DFT results

Formula & System & Method & Remark & Result \\
\hline
underdense amorphous InGaZnO$_{4}$ of density 4.75 g/cm³ & O atom (bonded to 2 In and 1 Ga; 3.31 Å from the defect) at interstitial H (charge +1; as a hydroxyl; nearest metals Zn at 2.6 Å, Zn at 2.6 Å and In at 3.1 Å) & r2SCAN & such values missed their lab check; a learned potential made the glass & electric quadrupole coupling constant C_Q of the O-17 nucleus 4.28 MHz; quadrupolar asymmetry 0.61 \\
reduced-density amorphous SiO$_{2}$ & one H2O molecule, most stable site in a single supercell, center 3.02 Å from the nearest unperturbed host atom, shortest guest–host distance d(H–O) = 2.21 Å, static & r2SCAN+rVV10 & the glass is a bond-switching model & 7th highest harmonic frequency of the guest (host atoms fixed) 110 cm⁻¹; 8th highest harmonic frequency of the guest (host atoms fixed) 80 cm⁻¹; 9th highest harmonic frequency of the guest (host atoms fixed) 60 cm⁻¹ \\